NiZnAs (F-43m) / r2SCAN / magnetization M: 0.00 μ_B/atom
SnIn2BaTe4 (P-421c) / r2SCAN+rVV10 / magnetization M: 0.00 μ_B/atom
B3O2F5 (P21) / r2SCAN / static εr: 3.0
Ni3K6Sb2P4 (Cmcm) / a fit to the RPA's screening (on r2SCAN's bands) / screening parameter μ: 1.12 Å⁻¹